{"formula": "hydrogen–rhodium neutral-atom pair in isolation", "case": "lowest electronic state found", "xc": "scalar-relativistic r2SCAN", "highest occupied orbital energy (0.6 Å apart) [eV]": -4.95, "highest occupied orbital energy (0.7 Å apart) [eV]": -5.01, "highest occupied orbital energy (0.8 Å apart) [eV]": -5.05, "highest occupied orbital energy (0.9 Å apart) [eV]": -5.09, "highest occupied orbital energy (1 Å apart) [eV]": -5.14, "highest occupied orbital energy (1.1 Å apart) [eV]": -5.16}
{"formula": "a-In-Zn-O (cation ratio In:Zn = 1:3)", "case": "O atom (neighbours Zn at 1.94 Å (which has 5 O), In at 2.08 Å (5 O), In at 2.16 Å (6 O)), defect-free, quenched sample 2, 1 eV broadening, energy scale calibrated to ZnO's measured peak", "xc": "r2SCAN with half a core hole", "remark": "not checked against measurements; a learned potential made the glass", "peak cross-section of the O K-edge absorption (1st of 3 peaks) [Mb]": 0.73, "peak cross-section of the O K-edge absorption (2nd of 3 peaks) [Mb]": 1.07, "peak cross-section of the O K-edge absorption (3rd of 3 peaks) [Mb]": 0.40}
{"formula": "Ga-substituted Al0.67Sc0.33N in the zinc blende structure, with a Ga cation site fraction of 25%", "case": "stress-free, one quasi-random Al20Sc16Ga12N48 cell", "xc": "r2SCAN+rVV10", "mean Bader charge of Al [e]": 2.48, "mean Bader charge of Sc [e]": 1.87, "mean Bader charge of Ga [e]": 1.61, "mean Bader charge of N [e]": -2.06}
{"formula": "reaction of H2O2 with Si(OSiH3)2(OH)–OSiH3 (model compound for SiO2) in water that cleaves the Si–O linkage but not the reagent's O–O bond", "case": "3 further explicit waters, etchant at 1 mol/L, associative path", "xc": "ωB97M-V/SMD//B3LYP-D4", "remark": "this method missed its lab check", "Gibbs energy barrier at 25 °C (largest rise from the reactants or any minimum reached first) [kJ/mol]": 84.6, "log10 of the Eyring rate per bond in s⁻¹ (25 °C, 1 mol/L of etchant)": -2.0, "log10 of the second-order Eyring rate constant per bond in L mol⁻¹ s⁻¹ (25 °C, dilute limit)": -2.0}
{"formula": "(100) face of β-ZrF4", "case": "reaction Zr(NH2)* + 3 F* → Zr vacancy + ZrF3(NH2)(g) at a top Zr atom (originally bonded to 6 F), 1.54 nm² cell", "xc": "rev-vdW-DF2//r2SCAN+rVV10", "remark": "not checked against measurements", "desorption energy of the etch product [eV]": 2.95}
{"formula": "lone N ad-atom on Pt(111)", "xc": "RPBE", "remark": "the same calculation in r2SCAN+rVV10 missed its lab check on barriers", "hopping diffusion barrier in the easiest direction [eV]": 0.756}
{"formula": "monoclinic hafnium dioxide", "sg": "No. 14", "case": "point defect As(O), on the O site with 3 Hf neighbours at a mean 2.08 Å, net spin 0 μB at charge +1 and 1 μB at charge 0", "xc": "HSE06 hybrid DFT", "remark": "it has rearranged away from the named sites; one charge is never the lowest (negative U); such energies were too low in their lab check", "vertical emission energy if radiative (electron capture at charge +1) [eV]": 0.34, "vertical photoionization energy (electron release from charge 0) [eV]": 3.79}
{"formula": "atomic Cl adsorbed on α-cristobalite SiO2(101) with 4.9 F per nm²", "case": "coverage 0.61 per nm²", "xc": "HSE06-D3//r2SCAN+rVV10", "remark": "not checked against measurements", "adsorption energy (negative if bound) [eV]": -0.17, "adsorption energy (against half a free Cl2 molecule) [eV]": 1.15}
{"formula": "alpha-aluminium oxide", "case": "point defect V(Al), charge 0, spin 3/2, about C3 symmetry, nucleus: Al with 6 O at 1.86 to 1.97 Å, 3.0 Å from the atom with the most spin, mean of 3 alike", "xc": "DD-PBE0 on HSE06 geometries", "remark": "the ground state is unsure; the isotropic part lacks core polarization", "isotropic ²⁷Al hyperfine coupling a [MHz]": -0.98, "axial ²⁷Al hyperfine coupling b (A∥ = a + 2b) [MHz]": 0.30}
{"formula": "gaseous NiOCl⁻", "case": "triplet, anion of: chlorooxonickel", "xc": "ωB97X-D3(BJ)", "Hirshfeld charge on the Ni atom [e]": -0.01, "Hirshfeld charge on the O atom [e]": -0.55, "Hirshfeld charge on the Cl atom [e]": -0.44, "Hirshfeld spin population on the Ni atom": 1.29, "Hirshfeld spin population on the O atom": 0.65, "Hirshfeld spin population on the Cl atom": 0.06}
{"formula": "polar orthorhombic (Pca21) Hf0.5Zr0.5O2 with Mg on 3.12% of the cation sites and compensating vacancies on 1.56% of the O sites", "case": "(001) film at +2% biaxial strain, one quasi-random Zr16Hf15MgO63 cell, lowest unconstrained path found for polarization reversal in 32 formula units", "xc": "r2SCAN+rVV10", "volume per cation site (at the transition state) [Å³]": 34.59, "calculated band gap (at the transition state) [eV]": 4.13}
{"formula": "H-covered Si(110)", "case": "reaction SiH3(g) + H* → SiH4(g) (abstraction by a radical) at a surface Si atom, 1.25 nm² cell", "xc": "HSE06-D3(BJ)//r2SCAN+rVV10 with a CCSD(T) cluster correction", "remark": "not checked against measurements; the surface has already gained unpaired spins", "adsorption energy before reaction (negative if bound) [eV]": -0.10}
{"formula": "Si-terminated HfSi(210) slab with HfCl4 adsorbed (bulk axes b < c < a)", "xc": "rev-vdW-DF2", "remark": "this method missed its lab check", "adsorption energy (negative if bound) [eV]": -2.69, "formation energy (against Hf(s), HCl(g) and H2(g)) [eV]": -8.25}
{"formula": "reconstructed fluorinated wurtzite ZnO(10-10) surface bearing F, after adsorption of 6.0 HF molecules per nm²", "case": "removal of one surface atom as ZnF2(g), 1.34 nm² cell", "xc": "r2SCAN+rVV10", "remark": "not checked against measurements; a rebuilt layer, which a real surface needn't reach; an upper bound", "removal energy (at the easiest site found, with any ligands taken from the surface) [eV]": 3.96}
{"formula": "aqueous etch step in which HF breaks the Si-O bond of the Hf-silicate cluster Si(OH)3-OHf(OH)3", "case": "3 further explicit waters, etchant at 1 mol/L, associative path", "xc": "LC-ωPBE-D3(BJ)/SMD//B3LYP-D4", "remark": "this method missed its lab check; includes the metal's uptake of water; the metal may hold too few waters; forms with a further bridge, which can be much lower, were left out", "Gibbs energy of the product complex relative to the separated reactants (25 °C) [kJ/mol]": -29.6}
{"formula": "cubic boron nitride (BN)", "sg": "No. 216", "case": "point defect Li(i), charge +1, no free-carrier scattering, 1e20 defects/cm³", "xc": "PBEsol (partly with r2SCAN force constants) + T-matrix and Boltzmann transport", "remark": "the same calculation in r2SCAN missed its lab check on dopants that give free carriers; the defect's scattering is probably a little low", "lattice thermal conductivity at 300 K (free paths limited by boundaries to 20 nm) [W/(m K)]": 61.5, "lattice thermal conductivity at 300 K (free paths limited by boundaries to 100 nm) [W/(m K)]": 174, "lattice thermal conductivity at 300 K (free paths limited by boundaries to 1000 nm) [W/(m K)]": 404}